Simulation summary

compound  symmetry  case  method  result
Ca2Ir3Ga  R-3m  193Ir Mössbauer spectrum  DFT (r2SCAN)  Ir isomer shift δ (vs. Ir metal) 0.65 mm/s
Ca2IrPt3Ge4  P-4m2  193Ir Mössbauer spectrum  DFT (r2SCAN)  Ir isomer shift δ (vs. Ir metal) -0.68 mm/s
intermetallic TaIrCuAl  F-43m  193Ir Mössbauer spectroscopy  DFT (r2SCAN)  Ir isomer shift δ (vs. Ir metal) 1.41 mm/s; electric quadrupole splitting at the iridium nucleus 0.00 mm/s
calcium iridium zinc germanide CaIrZnGe  R3m  193Ir Mössbauer spectroscopy  DFT (r2SCAN)  Ir isomer shift δ (vs. Ir metal) 0.52 mm/s
intermetallic CoIrAl₂  P4/mmm  193Ir Mössbauer spectroscopy  DFT (r2SCAN)  Ir isomer shift δ (vs. Ir metal) -0.29 mm/s
intermetallic La₈IrCu₂  C2/m  193Ir Mössbauer spectroscopy  DFT (r2SCAN)  Ir isomer shift δ (vs. Ir metal) 2.42 mm/s
Y3IrPt2In2Sn  Amm2  193Ir Mössbauer spectrum  DFT (r2SCAN)  Ir isomer shift δ (vs. Ir metal) 0.27 mm/s
Hf2Ir2Sn  P4/mbm  193Ir Mössbauer spectrum  DFT (r2SCAN)  Ir isomer shift δ (vs. Ir metal) 1.25 mm/s
intermetallic La₈CoNi₂Ir  P2/m  193Ir Mössbauer spectroscopy  DFT (r2SCAN)  Ir isomer shift δ (vs. Ir metal) 3.51 mm/s
intermetallic Sc₂Ir₃Al  P6₃/mmc  193Ir Mössbauer spectroscopy  DFT (r2SCAN)  Ir isomer shift δ (vs. Ir metal) 0.89 mm/s
Sr2IrC  Immm  193Ir Mössbauer spectrum  r2SCAN+rVV10  Ir isomer shift δ (vs. Ir metal) 1.93 mm/s
intermetallic YIrAl₄  Pmma  193Ir Mössbauer spectroscopy  DFT (r2SCAN)  Ir isomer shift δ (vs. Ir metal) 0.80 mm/s
intermetallic Ti₆IrZn₅  Cmmm  193Ir Mössbauer spectroscopy  DFT (r2SCAN)  Ir isomer shift δ (vs. Ir metal) 2.09 mm/s
intermetallic La₈CoNiIr₂  Cmmm  193Ir Mössbauer spectroscopy  DFT (r2SCAN)  Ir isomer shift δ (vs. Ir metal) 3.79 mm/s
TiRhIrCu  F-43m  193Ir Mössbauer spectrum  DFT (r2SCAN)  Ir isomer shift δ (vs. Ir metal) 0.53 mm/s; electric quadrupole splitting at the iridium nucleus 0.00 mm/s
Rh3IrGe4  Pm  193Ir Mössbauer spectrum  DFT (r2SCAN)  Ir isomer shift δ (vs. Ir metal) -0.64 mm/s
Sc3Ir2Ag  P4/mmm  193Ir Mössbauer spectrum  DFT (r2SCAN)  Ir isomer shift δ (vs. Ir metal) 1.33 mm/s
intermetallic SrTiNbIr₂  I-4m2  193Ir Mössbauer spectroscopy  DFT (r2SCAN)  Ir isomer shift δ (vs. Ir metal) 2.86 mm/s
BaIr2Zn  R-3m  193Ir Mössbauer spectrum  DFT (r2SCAN)  Ir isomer shift δ (vs. Ir metal) 1.12 mm/s
strontium iridium germanide SrIr₃Ge₂  P6/mmm  193Ir Mössbauer spectroscopy  DFT (r2SCAN)  Ir isomer shift δ (vs. Ir metal) -0.63 mm/s
intermetallic Mg₆IrZn₁₂  R-3  193Ir Mössbauer spectroscopy  DFT (r2SCAN)  Ir isomer shift δ (vs. Ir metal) -0.12 mm/s
Ba8RhIr2  C2/m  193Ir Mössbauer spectrum  r2SCAN+rVV10  Ir isomer shift δ (vs. Ir metal) 3.11 mm/s
magnesium nickel iridium oxide MgNi₂IrO₆  R3  193Ir Mössbauer spectroscopy  DFT (r2SCAN)  Ir isomer shift δ (vs. Ir metal) 0.35 mm/s
rubidium silver iridium chloride RbAg₂IrCl₆  R-3  193Ir Mössbauer spectroscopy  r2SCAN+rVV10  Ir isomer shift δ (vs. Ir metal) -1.94 mm/s